Within HSE06@PBE, a sheet of AgInI4 in P2/m (2 layers) is found to have a calculated E_g (direct) of 1.631 eV.

In experiments on bulk CdTe (sphalerite, F-43m), the band gap is 1.5 eV (at Γ). The (110) facet of zinc-blende CdTe in No. 216 (4.7 Å film) was studied in PBE, where its calculated E_g (direct) equals 1.944 eV.

Within LDA+U, the neutral Hf self-interstitial in orthorhombic HfTiO₄ in No. 26 (24-atom cell) is found to have a total spin magnetic moment of the cell of 0.000 μ_B and a largest local spin magnetic moment μ_spin of 0.696 μ_B.

Within vdW-DF-C09, tetragonal LaCoSi in No. 129 (remark: doubtful: it includes the strain energy of another functional's geometry) is found to have an enthalpy of formation of -0.69 eV atom⁻¹.

Experiment gives bulk RbF (NaCl structure, Fm-3m) a band gap of 10.3 eV. The (001) surface of rock-salt RbF in Fm-3m (8.6 Å film) was studied in HSE06@PBE, where its calculated E_g equals 6.74 eV.

In incorporated on the Pd sublattice in cubic LiPd₂Cu in No. 225 (1 in 16) was studied in PBE, where its average DOS within approximately ±0.4 eV of the Fermi level equals 0.350 states/eV per atom.

The (100) facet of orthorhombic MnFeB₂ in No. 31 (5.9 Å film) was studied in PBEsol, where its net spin moment equals 0.79 μ_B/atom.

Within PBE, BaSrTi2O6 in Fm-3m is found to have a highest zone-center phonon frequency of the computed cell of 749.5 cm⁻¹.

Ti incorporated on the Sc sublattice in cubic ScNi₂ in No. 227 (1 in 8) was studied in PBE, where its substitution energy equals 0.62 eV.

Within PBEsol, Sn incorporated on the Sb sublattice in a sheet of InSbSe₂Te (14.3% Sn) (remark: doubtful) is found to have a work function of 5.13 eV.

osbornite (TiN) was studied in PBEsol, where its average DOS within approximately ±0.2 eV of the Fermi level equals 0.420 states/eV per atom and its Fermi-surface average of v_F equals 7.113 10⁵ m/s.

Within r2SCAN, the (010) surface of Sn4GeS3Te2 in R3m (4.2 Å film) is found to have an electron affinity χ of 3.63 eV.

As measured, bulk BaSi2 (orthorhombic, BaSi2 type, Pnma) has a band gap of 1.3 eV (300 K, indirect; one of two listed values). The (11-20) surface of BaSi2 in P6/mmm (4.1 Å film) was studied in PBE, where its calculated E_g equals 0.00 eV.

Within HSE06@PBE, the (010) facet of monoclinic PbSO₃ in No. 11 (10.6 Å film) is found to have an ionisation energy of 6.91 eV.

The (010) surface of InGaAlP3 in Imm2 (5.9 Å film) was studied in PBE+D3(BJ), where its electron affinity χ equals 4.92 eV.

Y₂Si₃N₄O₃ melilite was studied in PBEsol, where its calculated largest gap near E_F equals 2.694 eV and its calculated E_LUMO − E_HOMO equals 2.694 eV.

A neutral missing Cu atom (site 3 of 3) in trigonal CdCu₃O₄ in No. 156 (32-atom cell) was studied in PBE, where its average DOS within approximately ±0.4 eV of the Fermi level equals 0.840 states/eV per atom, its spin polarization P close to the Fermi level equals -27.95 %, its total spin magnetic moment of the cell equals 8.819 μ_B and its largest local spin magnetic moment μ_spin equals 0.511 μ_B.

The (010) facet of monoclinic FeTeS in No. 14 (5.9 Å film) was studied in PBE (remark: doubtful), where its calculated E_g (direct) equals 0.213 eV.

The (110) surface of Mg4ZnO5 in I4/m (14.2 Å film) was studied in PBE (remark: doubtful: it includes the strain energy of another functional's geometry), where its surface energy σ equals 1.62 J/m^2.

In the lab, bulk Bi (R-3m) shows a smallest direct gap of 0.01 eV (0 K, L-point gap of a semimetal, indirect band overlap). Within PBEsol, the (112̄0) facet of rhombohedral Bi in No. 166 (6.8 Å film) is found to have a calculated E_g of 0.16 eV.

The (110) facet of tetragonal Nb₄TiN₅ in No. 139 (6.6 Å film) was studied in PBE, where its ⟨d_NN⟩ equals 2.109 Å, its slab thickness d between the centres of the outermost atoms equals 4.613 Å and its smallest interatomic separation equals 2.016 Å.

The (112̄0) facet of delafossite PdCoO₂ (8.4 Å film) was studied in PBEsol, where its surface energy σ equals 1.72 J/m^2.

orthorhombic BaSr₃Sn₄O₁₂ in No. 25 was studied in PBEsol, where its mixing energy relative to SrSnO₃ and BaSnO₃ in the Imma structure equals 7.853 meV atom⁻¹.

As measured, AlN (P63mc) has an ionisation energy of 9.5 eV (air-exposed epitaxial film, unchanged after sputter and anneal, synchrotron ARUPS). The (101̄0) facet of 2H-AlN (10.8 Å film) was studied in PBEsol+D3(BJ), where its ionisation energy equals 5.69 eV.